Computed values

Calculations on the Cl<sub>Se</sub> defect (6-fold site) in Sb<sub>2</sub>Se<sub>2</sub>Te (R3m) (1 in 14) with LDA (remark: doubtful: it includes the strain energy of another functional's geometry) yield a substitution energy of -0.25 eV.

With WC, we obtain for Li substituting for Zn in Au7Zn (Fm-3m) (1 in 4) (remark: doubtful: it includes the strain energy of another functional's geometry) a substitution energy of -0.73 eV.

Calculations on a Rh<sub>2</sub>CoSe<sub>6</sub>(100) slab (C2/m) (9.1 Å film) with PBEsol yield a work function of 4.97 eV.

With r2SCAN, we obtain for Fe<sub>2</sub>Ni<sub>7</sub> (P-31m) a density of states within about 0.4 eV of the Fermi level of 0.881 states/eV per atom, a spin polarisation near the Fermi level of -66.94 % and a largest spin moment on one atom of 3.001 μB.

With HSE06, we obtain for La2CuSn6 (Amm2) a computed band gap of 0.00 eV.

With PET-OMAD-S (machine-learned potential), we obtain for Sc<sub>4</sub>PdIn<sub>3</sub> (P4/mmm) a formation energy of -0.60 eV/atom.

With AM05, we obtain for Sr<sub>3</sub>Cu<sub>2</sub>Ge<sub>3</sub> (Cmcm) (remark: doubtful: it includes the strain energy of another functional's geometry) a formation energy of -0.45 eV/atom.

With HSE06, we obtain for the (100) surface of YNiCuSi2 (I-4m2) (5.9 Å film) a computed band gap of 0.00 eV.

With r2SCAN+rVV10, we obtain for a Zr<sub>5</sub>AlPb<sub>2</sub>(101) slab (I4/mcm) (9.9 Å film) (remark: doubtful: it includes the strain energy of another functional's geometry) a surface energy of 1.80 J/m2.

Calculations on Ge substituting for Sn in Sc4Au3Sn (R-3m) (1 in 4) with r2SCAN+SOC yield a substitution energy of -0.46 eV.

Calculations on the Va<sub>Ga</sub> (q = 0) defect (site 3 of 3) in Sr<sub>2</sub>ZnGa<sub>4</sub>Ge<sub>3</sub> (P-4m2) (30-atom cell, from the pure elements) with r2SCAN yield a formation energy of 0.81 eV.

With PBEsol, we obtain for Al<sub>4</sub>NPAs<sub>2</sub> (I-42m) an elastic Debye temperature of 480.1 K.

Calculations on a 2D form of ordered Hf<sub>0.75</sub>Ti<sub>0.25</sub>Te<sub>2</sub> (R-3m) (2 layers) with MS-B86bl (remark: doubtful) yield a density of states within about 0.2 eV of the Fermi level of 0.231 states/eV per atom.

Calculations on a PtPd(11-20) slab (P-6m2) (12.2 Å film) with EAM (force field) yield a surface energy of 2.20 J/m2.

With BEEF-vdW, we obtain for the Hf<sub>Ta</sub> defect (site 1 of 2) in 6R-TaS<sub>2</sub> (1 in 8) (remark: doubtful: the cells may differ in a second way, such as a distortion that only some of them made, so their differences needn't come from the stated change) a density of states within about 0.4 eV of the Fermi level of 0.462 states/eV per atom.

With r2SCAN+rVV10, we obtain for Sn substituting for Ir in B2 IrAl (Pm-3m) (1 in 16) a density of states within about 0.4 eV of the Fermi level of 0.370 states/eV per atom.

With MGGAC, we obtain for a D03 Fe<sub>3</sub>Ge(110) slab (8.0 Å film) a net magnetic moment of 2.03 μB/atom.

Calculations on the Ni<sub>Co</sub> defect (site 4 of 5) in Co<sub>5</sub>Pt<sub>7</sub> (Cm) (1 in 15) with LDA yield a density of states within about 0.4 eV of the Fermi level of 1.227 states/eV per atom, a spin polarisation near the Fermi level of -41.59 %, a net spin moment of the cell of 31.87 μB and a largest spin moment on one atom of 1.818 μB.

Calculations on Mg substituting for Si in fluorite-type CoSi2 (Fm-3m) (1 in 16) with r2SCAN yield a substitution energy of 1.53 eV.

With PBEsol, we obtain for CaScZnGa (F-43m) a volume of 20.5 Å³/atom.

With PBEsol, we obtain for a SrAgTaS<sub>4</sub>(001) slab (P2<sub>1</sub>/m) (7.7 Å film) an electron affinity of 3.74 eV.

Calculations on a BeZn<sub>3</sub>S<sub>4</sub>(100) slab (I-42m) (5.2 Å film) with PBEsol yield an ionization energy of 6.12 eV.

With r2SCAN, we obtain for vanadium at the Mo position (next to 1 Mo, 3 Ta and 4 W) in Ta<sub>2</sub>W<sub>3</sub>Mo<sub>4</sub> (P-3m1) (1 in 16) a density of states within about 0.4 eV of the Fermi level of 0.403 states/eV per atom.

With B3PW91, we obtain for In substituting for Tl (site 1 of 2) in KNaTl2Br4 (P2/m) (1 in 8) a computed widest gap near the Fermi level of 4.159 eV and a computed gap between filled and empty levels of 4.159 eV.

With r2SCAN-L, we obtain for VB (P2<sub>1</sub>/m) a density of states within about 0.4 eV of the Fermi level of 0.331 states/eV per atom.

With LDA, we obtain for a sheet of BaSe2O5 (C2/c) (1 layer) an electron affinity of 3.15 eV.

Calculations on Ba<sub>4</sub>GeTeBr<sub>2</sub> (P2/m) with r2SCAN yield a volume of 41.3 Å³/atom.

Calculations on the (10-10) surface of Sc4RhAu2Ag (R-3m) (4.1 Å film) with PBEsol yield a surface energy of 1.45 J/m2.

With WC, we obtain for CrPd5Ru3 (Imm2) a density of states within about 0.4 eV of the Fermi level of 1.077 states/eV per atom.

Calculations on Zn<sub>2</sub>HfGeO<sub>6</sub> (R3) with PBEsol yield a transverse speed of sound in a polycrystal of 2.621 km/s and an elastic Debye temperature of 399.7 K.

With PET-OMAD-S (machine-learned potential), we obtain for Cd5HgS5Se (Pm) a shear modulus (Hill average) of 15.93 GPa, a Young's modulus (Hill average) of 43.80 GPa, a highest zone-centre vibration of the computed cell of 289.3 cm⁻¹, an energy of mixing from Cd6S5Se and Hg6S5Se in the R3m structure of -0.804 meV/atom, a Poisson's ratio (Hill average) of 0.375 and a longitudinal speed of sound in a polycrystal of 3.817 km/s.

With r2SCAN, we obtain for an InSnBr<sub>3</sub>(10-10) slab (R-3) (4.5 Å film) an electron affinity of 2.77 eV.